PBE run on Pb3PtS8 in R-3m finished: C33 = 77.07 GPa, C44 = 17.97 GPa, Hill-averaged Poisson ratio = 0.250, longitudinal wave velocity of the polycrystalline aggregate = 3.107 km s⁻¹, vt (polycrystal) = 1.794 km s⁻¹, Debye temperature (elastic) = 199.5 K